Simulation summary

* MoTlCl6 (#225): LAK net magnetic moment 0.12 μB per atom